First-principles data

tetragonal Cs2MgMnCl6 in #139, substitutional Br on the Cl site (BrCl), 1/18 substitution; PBEsol+DMFT; long-time d-shell moment in the paramagnet (maximum over sites): 4.878 μ_B; largest equal-time local magnetic moment of any d shell: 4.891 μ_B
cubic ZrNbCo4 in #216, neutral Nb vacancy (VNb), 24-atom simulation cell; PBEsol+DMFT; long-time d-shell moment in the paramagnet (maximum over sites): 0.420 μ_B; largest equal-time local magnetic moment of any d shell: 1.770 μ_B
D019 MoCo3; PBEsol+DMFT; long-time d-shell moment in the paramagnet (maximum over sites): 0.229 μ_B; largest equal-time local magnetic moment of any d shell: 1.765 μ_B
rhombohedral VMo2CrO6 in #146, neutral vanadium vacancy (Vac(V)), 40-atom simulation cell; PBEsol+DMFT (remark: doubtful: the cell, or its vacuum, may be too small for this result); long-time d-shell moment in the paramagnet (maximum over sites): 2.515 μ_B; largest equal-time local magnetic moment of any d shell: 2.784 μ_B
tetragonal Ti3VC2N2 in #123; PBEsol+DMFT; long-time d-shell moment in the paramagnet (maximum over sites): 0.299 μ_B; largest equal-time local magnetic moment of any d shell: 1.752 μ_B
orthorhombic YMn2PN in #63, substitutional Lu on the Y site (LuY), 1/6 substitution; PBEsol+DMFT; long-time d-shell moment in the paramagnet (maximum over sites): 0.859 μ_B; largest equal-time local magnetic moment of any d shell: 2.143 μ_B
orthorhombic Hf2CrN3 in #71, (001) surface, t_film = 13.8 Å; PBEsol+DMFT; long-time d-shell moment in the paramagnet (maximum over sites): 2.692 μ_B; largest equal-time local magnetic moment of any d shell: 3.027 μ_B
triclinic Li6CuB4O10 in #1, neutral Li vacancy (VLi) (site 6 of 6), 42-atom simulation cell; PBEsol+DMFT; long-time d-shell moment in the paramagnet (maximum over sites): 0.825 μ_B; largest equal-time local magnetic moment of any d shell: 0.922 μ_B
trigonal Rh5Co8Ni3 in #156; PBEsol+DMFT; long-time d-shell moment in the paramagnet (maximum over sites): 0.986 μ_B; largest equal-time local magnetic moment of any d shell: 1.706 μ_B
tetragonal WMoPt2 in #123, substitutional Zn on the Pt site (ZnPt), 1/16 substitution; PBEsol+DMFT; long-time d-shell moment in the paramagnet (maximum over sites): 0.142 μ_B; largest equal-time local magnetic moment of any d shell: 1.744 μ_B
Co3AuN in Pm-3m, Mn substituting for Au, 1 in 8; PBEsol+DMFT; long-time d-shell moment in the paramagnet (maximum over sites): 3.952 μ_B; largest equal-time local magnetic moment of any d shell: 4.047 μ_B
FePt2Ni6 in C2/m; PBEsol+DMFT; long-time d-shell moment in the paramagnet (maximum over sites): 2.636 μ_B; largest equal-time local magnetic moment of any d shell: 2.832 μ_B
C15 TaCo2, substitutional vanadium on the Co site, 1/16 substitution; PBEsol+DMFT; long-time d-shell moment in the paramagnet (maximum over sites): 0.290 μ_B; largest equal-time local magnetic moment of any d shell: 1.839 μ_B
NiSnO3 in R-3, (0001) surface, 9.2 Å film; PBEsol+DMFT; long-time d-shell moment in the paramagnet (maximum over sites): 1.874 μ_B; largest equal-time local magnetic moment of any d shell: 1.910 μ_B
cubic ScRhNi4 in #216, substitutional Pt on the Ni site (PtNi), 1/16 substitution; PBEsol+DMFT; long-time d-shell moment in the paramagnet (maximum over sites): 0.228 μ_B; largest equal-time local magnetic moment of any d shell: 1.201 μ_B
orthorhombic TaWCo6 in #25; PBEsol+DMFT; long-time d-shell moment in the paramagnet (maximum over sites): 0.360 μ_B; largest equal-time local magnetic moment of any d shell: 1.466 μ_B; quasiparticle mass enhancement factor m*/mb: 1.543
cubic Ta2Co6B in #225; PBEsol+DMFT; long-time d-shell moment in the paramagnet (maximum over sites): 0.166 μ_B; largest equal-time local magnetic moment of any d shell: 1.423 μ_B
monoclinic ZrWMoN2 in #9, neutral B at an interstitial site (B(i)), 30-atom simulation cell; PBEsol+DMFT; long-time d-shell moment in the paramagnet (maximum over sites): 0.119 μ_B; largest equal-time local magnetic moment of any d shell: 1.730 μ_B
tetragonal Ta4Mn5Al in #123, neutral Al vacancy (VAl), 40-atom simulation cell; PBEsol+DMFT (remark: doubtful: the result may owe much to the strain of another method's geometry); long-time d-shell moment in the paramagnet (maximum over sites): 1.579 μ_B; largest equal-time local magnetic moment of any d shell: 2.471 μ_B
Fe5Si3 in P63/mcm, Li substituting for Fe (8-fold site), 10% Li; PBEsol+DMFT; long-time d-shell moment in the paramagnet (maximum over sites): 0.743 μ_B; largest equal-time local magnetic moment of any d shell: 1.853 μ_B
C11b MoGe2, substitutional Mn on the Ge site (MnGe), 1/18 substitution; PBEsol+DMFT; long-time d-shell moment in the paramagnet (maximum over sites): 3.687 μ_B; largest equal-time local magnetic moment of any d shell: 3.825 μ_B
monoclinic Co8C3N in #12; PBEsol+DMFT; long-time d-shell moment in the paramagnet (maximum over sites): 0.235 μ_B; largest equal-time local magnetic moment of any d shell: 1.477 μ_B; quasiparticle mass enhancement factor m*/mb: 1.565
trigonal Ru2Co7Cu7 in #156; PBEsol+DMFT; long-time d-shell moment in the paramagnet (maximum over sites): 1.078 μ_B; largest equal-time local magnetic moment of any d shell: 1.693 μ_B
tetragonal Nb2Te in #129, two-dimensional (2D) nanosheet, 1 ML; PBEsol+DMFT; long-time d-shell moment in the paramagnet (maximum over sites): 0.176 μ_B; largest equal-time local magnetic moment of any d shell: 1.757 μ_B; quasiparticle mass enhancement factor m*/mb: 1.115
Zr2VTe4 in C2/m; PBEsol+DMFT; long-time d-shell moment in the paramagnet (maximum over sites): 2.809 μ_B; largest equal-time local magnetic moment of any d shell: 3.059 μ_B
tetragonal MgMnSe2O8 in #119; PBEsol+DMFT; long-time d-shell moment in the paramagnet (maximum over sites): 4.846 μ_B; largest equal-time local magnetic moment of any d shell: 4.861 μ_B
monoclinic LaScNiS3 in #11, substitutional P on the S site (PS) (4-fold site), 1/12 substitution; PBEsol+DMFT; long-time d-shell moment in the paramagnet (maximum over sites): 0.149 μ_B; largest equal-time local magnetic moment of any d shell: 0.996 μ_B
tetragonal ZrTi2V2N5 in #139, (110) surface, t_film = 4.2 Å; PBEsol+DMFT; long-time d-shell moment in the paramagnet (maximum over sites): 0.918 μ_B; largest equal-time local magnetic moment of any d shell: 1.954 μ_B; quasiparticle mass enhancement factor m*/mb: 2.058
tetragonal CoPtCuAl5 in #99; PBEsol+DMFT; long-time d-shell moment in the paramagnet (maximum over sites): 0.292 μ_B; largest equal-time local magnetic moment of any d shell: 1.308 μ_B; quasiparticle mass enhancement factor m*/mb: 1.256
cubic MnPtCuAl in #216, (110) surface, t_film = 4.2 Å; PBEsol+DMFT; long-time d-shell moment in the paramagnet (maximum over sites): 3.946 μ_B; largest equal-time local magnetic moment of any d shell: 4.025 μ_B
RhNiCu2 in C2/m, (010) surface, 3.8 Å film; PBEsol+DMFT; long-time d-shell moment in the paramagnet (maximum over sites): 0.599 μ_B; largest equal-time local magnetic moment of any d shell: 1.204 μ_B; quasiparticle mass enhancement factor m*/mb: 1.896
tetragonal MnFe2Pt2Ni5 in #123, substitutional Au on the Ni site (AuNi) (next to 4 Fe, 4 Ni and 4 Pt), Au doping level: 20%; PBEsol+DMFT; long-time d-shell moment in the paramagnet (maximum over sites): 3.384 μ_B; largest equal-time local magnetic moment of any d shell: 3.571 μ_B